Task: estimate the MACE-MPA-0 (machine-learned potential) result for LaZrNi2 (Amm2) (remark: without LO-TO splitting).
Answer: top optical phonon 167 cm-1

Q: What does HISS give for IrRhAl4 (C2/m)?
A: The volume is 14 Å³/atom.

Task: estimate the r²SCAN+rVV10 result for nickel indium sulfide (C2/m).
Answer: shear modulus (Hill average) 20.21 GPa, Young's modulus (Hill average) 52.00 GPa, highest zone-centre vibration of the computed cell 404.3 cm⁻¹, largest spin moment on one atom 1.452 μB and Poisson's ratio (Hill average) 0.287

Q: What does DFT (r2SCAN) give for MoCd4 (Im-3m)?
A: The density is 6.594 g/cm³, the mean distance to the nearest neighbour is 2.815 Å, the lattice constant a is 6.501 Å and the mean distance from the Cd site to its 2 nearest neighbours is 2.815 Å.

Task: estimate the DFT (r2SCAN) result for MnFe3 (Pm-3m) (remark: doubtful).
Answer: density of states within about 0.4 eV of the Fermi level 1.521 states/eV per atom, shear modulus (Hill average) 165.6 GPa, Young's modulus (Hill average) 422.8 GPa, highest zone-centre vibration of the computed cell 200.9 cm⁻¹, energy of mixing from Fe and Mn in the Fm-3m structure -29.03 meV/atom and Poisson's ratio (Hill average) 0.277

Q: What does PET-OMAD-S+D3(BJ) (machine-learned potential) give for CdMgSTe (Pmm2) ((100) plane strained biaxially by -1.5%)?
A: The energy relative to the unstrained cell is 2.794 meV/atom and the mean in-plane stress, positive in tension is -1.074 GPa.

Task: estimate the hybrid DFT (HSE06) result for Mg2Sc2Au4B (I4/mmm).
Answer: computed band gap 0.0 eV

Q: What does HSE06+D3(BJ) give for Te2P2Se (C2/m)?
A: The computed band gap is 0.6 eV.

Task: estimate the HSE06+D3(BJ) result for vanadium(III) oxybromide (Pmmn).
Answer: computed band gap 2.4 eV

Q: What does DFT (r2SCAN) give for Cs5CuO2Te (P4/mmm) (P = 0.5 GPa)?
A: The lowest optical phonon at the zone centre (negative if imaginary) is 34.95 cm⁻¹.

Task: estimate the r²SCAN+SOC result for Zr4TiNb3Ge4 (I-42m).
Answer: density of states within about 0.4 eV of the Fermi level 0.515 states/eV per atom

Task: estimate the hybrid DFT (HSE06) result for BaSr4N2Se2 (C2/m) (keeping the BaSr4N2S2 lattice).
Answer: computed smallest direct gap 1.746 eV

Task: estimate the DFT-PBEsol result for Y3PSe2 (C2/m).
Answer: density of states within about 0.4 eV of the Fermi level 0.399 states/eV per atom

Q: What does DFT (r2SCAN) give for Pd8Ga (I4/mmm)?
A: The energy of formation is -0.2 eV/atom.

Q: What does GW (G₀W₀@HSE06) give for NaTlZnS2 (C2/m)?
A: The computed smallest direct gap is 2.826 eV.

Q: What does mBEEF give for CaAgZnSi2 (I-4m2)?
A: The energy of formation is -0.3 eV/atom.

Task: estimate the r²SCAN+D3(BJ) result for ZrSnS2Te2 (P3m1) ([11-20] axis strained uniaxially by +0.75%).
Answer: computed band gap 0.0 eV

Q: What does DFT-PBEsol give for Au3VSe4 (P-43m) ((110) plane strained biaxially by -0.75%)?
A: The energy relative to the unstrained cell is 0.532 meV/atom and the mean in-plane stress, positive in tension is -0.440 GPa.

Q: What does BEEF-vdW give for Na5Sn2 (R-3m)?
A: The density of states within about 0.2 eV of the Fermi level is 0.274 states/eV per atom.

Task: estimate the DFT (LDA) result for CdSn2As2 (R-3m).
Answer: bulk modulus 61 GPa

Q: What does DFT (LDA) give for KAuS2 (P4/mbm) (remark: doubtful: it includes the strain energy of another functional's geometry)?
A: The energy of formation is -0.7 eV/atom.

Q: What does HSEsol give for Ca2TaN3 (C2/c)?
A: The mean electron mass is 0.48 m_e.

Q: What does DFT (r2SCAN) give for Mg2SeTe (I-42d) (+2.4% biaxial strain in the (001) plane, other dimensions held)?
A: The lowest optical phonon at the zone centre (negative if imaginary) is 72.75 cm⁻¹, the mean electronic relative permittivity is 4.656, the long-wavelength refractive index (mean over directions) is 2.158 and the birefringence (extraordinary less ordinary index) is -0.004.

Q: What does DFT (r2SCAN) give for CuGaC4P3N (R3m)?
A: The static permittivity is 4.